Calculated properties

Task: estimate the DFT-r2SCAN result for epsilon-Fe<sub>5</sub>Al<sub>8</sub>.
Answer: G-modulus 55 GPa and E 145 GPa

Q: What does DFT-r2SCAN give for CaFeSi in P-6m2?
A: The G-modulus is 28 GPa and the E is 72 GPa.

Q: What does DFT-r2SCAN give for VMn3 in Immm?
A: The G-modulus is 46 GPa and the E is 119 GPa.

Q: What does DFT-r2SCAN give for MgScAlSe<sub>4</sub> in Imma?
A: The G-modulus is 33 GPa and the E is 86 GPa.